compound; space group; system; theory; remark; result
diamond cubic Si; -; defect pair of a substitutional selenium impurity and a substitutional tin impurity (SeSi–SnSi), charge +1, spin 1/2, about C3v symmetry, nucleus: Sn with 3 Si at 2.52 Å and 1 Se at 2.71 Å, part of the defect, 4.15 Å from the atom with the most spin; DD-PBE0 on HSE06 geometries; "probably depends on the cell's size; the isotropic part lacks core polarization"; "isotropic ¹¹⁹Sn hyperfine coupling a 3.47 MHz; axial ¹¹⁹Sn hyperfine coupling b (A∥ = a + 2b) -48.9 MHz"
HBr on GaAs(110) where each outermost Ga holds one OH and each outermost As holds one H; -; coverage 0.74 per nm², reacted: split into Br (on Ga) and H (on O), 1 Br-H bond opened; rev-vdW-DF2//r2SCAN+rVV10; "not checked against measurements; the surface is metastable, as it has a lower form; other products may be lower"; reactive adsorption energy from the gas (negative if exothermic) -1.29 eV
the reaction Al(CH3)3* → Al(CH3)2* + CH3* on Al/Ir-terminated IrAl(110) precovered with 2.9 PF3 per nm²; -; 1.02 nm² cell; r2SCAN+rVV10//rev-vdW-DF2; "the same calculation in rev-vdW-DF2 missed its lab check on clean surfaces' barriers; a bond is so stretched that an adsorbate may be little more than its pieces; an adsorbed state may be short-lived; no saddle, as the path falls straight to the products"; energy of the proposed path's top above the adsorbed reactant 0.02 eV
HfO2/SiO2/Si0.75Ge0.25(001) (channel strained to Si); -; "interstitial H (charge +1; 1.4 Å into the amorphous SiO2 from the Si0.75Ge0.25/SiO2 interface at the channel's lower face; nearest its centre are H at 0.0 Å, Si at 1.5 Å and H at 2.4 Å) in a stack"; PBEsol on HSE06 geometries; "atoms' shifts narrowly missed their lab check; one small model of the interface; the alloy is an ordered stand-in; not converged with the cell's size"; "initial-state Si 2p binding-energy shift caused by the defect (one atom 3.4 Å from the defect's centre, the lower in value of 2 sorts there) 0.04 eV; initial-state Si 2p binding-energy shift caused by the defect (one atom 3.4 Å from the defect's centre, the higher in value of 2 sorts there) 0.14 eV; initial-state O 1s binding-energy shift caused by the defect (one atom 3.6 Å from the defect's centre, the lower in value of 2 sorts there) 0.03 eV; initial-state O 1s binding-energy shift caused by the defect (one atom 3.6 Å from the defect's centre, the higher in value of 2 sorts there) 0.09 eV; initial-state Si 2p binding-energy shift caused by the defect (one atom 3.6 Å from the defect's centre) 0.15 eV; initial-state O 1s binding-energy shift caused by the defect (one atom 3.8 Å from the defect's centre, the lower in value of 2 sorts there) 0.05 eV"
a-In–Ga–Zn–O with cation ratio In:Ga:Zn = 2:1:2; -; O atom (bonded to 1 In and 2 Zn at 1.91 to 1.99 Å), defect-free, quenched sample 6; r²SCAN; "such values missed their lab check; a learned potential made the glass"; "quadrupole coupling C_Q of ¹⁷O 5.20 MHz; field-gradient asymmetry η 0.63"
thermal ALD of RuAl on Al/Ru-terminated RuAl(110) using Ru(CO)5 and then AlH(CH3)2; -; doses: 10 Pa for 2 s then 100 Pa for 10 s, with 5 s purges; a mean-field microkinetic model on optB88-vdW//rev-vdW-DF2 (worse than guessing on published processes); "this model missed its lab check; growth from the precursor alone may be false; the model has no sink for the precursor's carbon, so any that stays limits growth; saturation is unsure, as dense layers rebuild the surface; no growth of RuAl, with solid C favoured; that may be false, as this functional puts deposition too far uphill; not yet steady"; "net Al growth per cycle (200 °C) 0.027 atoms/nm²; net Ru growth per cycle (200 °C) 0.00 atoms/nm²; net Al growth per cycle (300 °C) 0.010 atoms/nm²; net Ru growth per cycle (300 °C) 0.00 atoms/nm²"
gas-phase ion-pair formation e⁻ + NbCl5(PMe3) → NbCl5⁻ + PMe3⁺ + e⁻; -; -; PBE0-D3(BJ)//ωB97X-D3(BJ); not checked against measurements; thermochemical threshold energy at 0 K 5.82 eV
SiH3SiH2SiH2 adsorbed on Si-terminated NiSi2(111) precovered with 1.7 PF3 per nm²; -; 1.15 nm² cell; rev-vdW-DF2; "this method missed its lab check on clean surfaces; an adsorbed state may be short-lived"; formation energy (against SiH4(g) and H2(g)) -0.86 eV
rocksalt PbS; -; phosphorus at an interstitial site (P_i); DD-RSH-CAM; -; "distance from the P atom to its nearest neighbour, S (charge +3) 2.06 Å; distance from the P atom to its nearest neighbour, S (charge -1) 2.06 Å"
Ni_4 on bare wz-ZnO(10-10); -; lowest form found, unreacted with the surface; rev-vdW-DF2; "the same calculation in r2SCAN+rVV10 missed its lab check; the intact adatom is only metastable; rests on an intact structure that is metastable against reacting with the surface; a cluster changed between flat and heaped in this method; the flat form isn't level"; energy to detach one atom as an isolated adatom 0.84 eV
F-adsorbed cubic TaN(100) (θ = 7.8 F/nm², initially adsorbate-free surface); -; removal of one surface atom as NF3(g), 0.77 nm² cell; RPBE//r2SCAN+rVV10; "not checked against measurements; an upper bound; r2SCAN+rVV10's magnetism here may be an artefact; the starting surface has a lower form"; removal energy (at the easiest site found, with any ligands taken from the surface) 12.30 eV
a-In–Ga–Zn–O with cation ratio In:Ga:Zn = 2:3:1; -; "O atom (bonded to 1 In and 2 Ga; 2.63 Å from the defect) at an O vacancy (charge +2; the missing O was bonded to 2 In and 1 Ga; nearest metals In at 1.7 Å, Ga at 2.1 Å, In at 2.5 Å, Ga at 2.8 Å and Zn at 3.0 Å)"; r²SCAN; "not checked against measurements; a learned potential made the glass; includes a lasting rearrangement of the glass; without the cell's charged background, about 0.2 eV higher per unit of positive charge; with the core hole its sign may differ"; "initial-state O 1s binding-energy shift (relative to its element's mean in the defect-free film) 0.70 eV; initial-state O 1s binding-energy shift (relative to the same atom without the defect) 0.99 eV"
AlEt3 adsorbed on GaN(0001), with OH on three in four of the top Ga atoms and H2O on the rest; -; coverage 0.95 per nm², reacted: split into AlC4H11O (with OH from the surface, on O) and C2H5 (on Ga), 1 Al-C bond opened; HSE06-D3//r2SCAN+rVV10; "not checked against measurements; the slab has an unscreened polarization field; counts from the monomer, though the vapour can be largely dimers; the surface is metastable, as it has a lower form; other products may be lower"; reactive adsorption energy from the gas (negative if exothermic) -1.94 eV
ferroelectric TaLiO3; R3c; iron dopant on a lithium site (FeLi); DD-RSH-CAM; this method missed its lab check on levels; emission width at 300 K (hole capture at charge +1) 0.73 eV
bilayer of GaSe-type GaInTe2 (Te-Ga-In-Te from the bottom) sliding from AbbA BccB to AbbA CaaC stacking; -; sites lettered from the bottom, anions in capitals; r2SCAN+rVV10; not checked against measurements; "magnitude of the electrostatic potential step across a lone GaSe-type GaInTe2 layer on this lattice 0.125 V; change in the electrostatic potential step (vacuum above minus below) 74.0 mV; switchable 2D polarization (half the magnitude of the change in the vertical dipole per area) 0.327 pC/m; interlayer binding energy (in AbbA BccB stacking) 14.54 meV/Å²; sliding barrier (out of AbbA BccB stacking) 21.48 meV per unit cell; sliding barrier per area (out of AbbA BccB stacking) 1.422 meV/Å²"
AlSc; Pm-3m; vacancy-mediated migration of molybdenum, starting from Mo on Sc's site and a vacancy of Sc, whose lowest pair has Mo moved to Al's site, rich limits set by the pure elements or spontaneous vacancies, ignoring other compounds; optB86b-vdW on r2SCAN geometries; "the same calculation in r2SCAN missed its lab check; the whole cell distorts, so it may depend on the cell's size; diffusion in real samples may be far faster"; "activation energy of diffusion with equilibrium vacancies (Sc-rich) 2.46 eV; activation energy of diffusion with equilibrium vacancies (Al-rich) 1.51 eV"
bare, unpassivated (001) surface of the C54 polymorph of TiSi2; -; "N atom (bonded to 2 C and Si; one of 3 alike) of intact adsorbed SiH(NMe2)3, coverage 0.64 per nm²"; PBEsol ΔSCF on r2SCAN+rVV10 geometries; "not checked against measurements; the thin slab distorts; the surface is metastable, as it has a lower form; the hole is probably overscreened in this small cell"; core-level N 1s binding-energy shift (relative to N bonded to 2 C and Si in gaseous SiH(NMe2)3, after adding the adsorbate-free surface's work function) -0.59 eV
bare Pt(111); -; ordered monolayer of the alcohol C8H18O (R-OH → RO* + ½ H2, R = octyl), 5 molecules per nm², 1 per cell; r2SCAN+rVV10 on rev-vdW-DF2 geometries; not checked against measurements; "reaction energy per molecule (from the uncoated surface and the gas, negative if favourable) -0.30 eV; work function of the uncoated surface 5.84 eV"
Si3N4(10-10) (β phase, NH2: 4.5 nm⁻², NH: 4.5 nm⁻²); -; "Br atom (no bond to the surface; accepting 3 H bonds from N) of reacted HBr (split into Br (with no bond to the surface) and H (on N)), coverage 0.76 per nm²"; PBEsol ΔSCF on r2SCAN+rVV10 geometries; "its lab check passed, but had no case like this; other products may be lower"; core-level Br 3d5/2 binding energy (from the vacuum level of the adsorbate-free surface, calibrated to one measured line) 72.04 eV
a-Ga-Zn-O (cation ratio Ga:Zn = 1:1); -; O atom (bonded to 2 Ga and 2 Zn at 1.89 to 2.11 Å), defect-free, quenched sample 7; r²SCAN; "such values missed their lab check; a learned potential made the glass"; "quadrupole coupling C_Q of ¹⁷O 2.63 MHz; field-gradient asymmetry η 0.33"
2H-MoS2 (P63/mmc) with Re on 2% of the Mo sites (3.7×10²⁰ cm⁻³); -; bulk layered crystal, periodic array of neutral dopants, at the undoped r2SCAN+rVV10 lattice, no spin-orbit coupling; r2SCAN on r2SCAN+rVV10 geometries; "not checked against measurements; one dopant per cell can't show mixed charge states"; number of free electrons per dopant 1
a Ge dangling bond (backed by two Ge and one O) with B in place of the Ge near the interface of HfO2 on Ge(001); -; 0.3 Å into the Ge from interface 2, the lower (001) face of Ge against HfO2; HSE; one site in one model; "net spin moment (charge state 0) 0.00 μB; length of the B atom's shortest bond, to O (charge state 0) 1.350 Å; intrinsic atomic orbital (IAO) charge of the B atom (charge state 0) 0.13 e"
O at the Σ5 CSL twist boundary on the (001) plane of fcc Al; -; interstitial, 2.51 solute atoms per nm²; r²SCAN; the solute changed the boundary's structure; "shortest O-Al distance 1.87 Å; expansion normal to the boundary, relative to the clean one 0.07 Å"
a-Ga-Zn-O (cation ratio Ga:Zn = 1:5); -; "Ga atom (with a share of the trapped electrons; neighbours O at 1.89, 1.90 and 2.06 Å; nearest metal Zn at 2.42 Å; 3.33 Å from the defect) at interstitial H (charge -1; as a hydroxyl; nearest metals Ga at 2.4 Å, Zn at 2.4 Å, Zn at 2.8 Å, Zn at 3.0 Å and Zn at 3.1 Å)"; HSE06 on r2SCAN geometries; "such values missed their lab check; a learned potential made the glass; metals trap two of the electrons, and in HSE06 such forms are almost never as stable as charge +1; includes a lasting rearrangement of the glass"; "quadrupole coupling C_Q of ⁷¹Ga 25.5 MHz; field-gradient asymmetry η 0.76"